Calculated properties

rhombohedral AlGaLa2O6 in R-3, No. 148; DFT (PBE); static dielectric constant 33.5
rhombohedral AlO3Y in R-3c, No. 167; DFT (PBEsol); static dielectric constant 56.5; vs experimental value: AlO3Y (Pnma): static permittivity = 15.7 (at 10 GHz)
NaCl-type HLi; DFT (PBE); static dielectric constant 15.0; vs experimental value: static permittivity = 12.9 (table mostly at 300 K)
double perovskite Ba2LiO6Re in Fm-3m, No. 225; DFT (PBEsol); static dielectric constant 24.4
rhombohedral AlInMgO4 in R3m, No. 160; DFT (PBEsol); static dielectric constant 8.9
trigonal IPZr in P3m1, No. 156; PBE+D3(BJ); static dielectric constant 19.7
orthorhombic Bi2S2Se in Pnma, No. 62; r2SCAN meta-GGA; static dielectric constant 60.5
In2GaAl3P3As3 in Cm; DFT (PBEsol) (remark: doubtful); static dielectric constant 12.8
tetragonal GeHfO8SiSn in I-4m2, No. 119; DFT (PBEsol); static dielectric constant 15.6
K2NaSbS4 in I-42m; r2SCAN meta-GGA; static dielectric constant 7.9
orthorhombic Al2Ga4N3P3 in C222, No. 21; r2SCAN meta-GGA; static dielectric constant 11.9
rhombohedral GeMgO6SiZn in R3, No. 146; DFT (PBE); static dielectric constant 13.7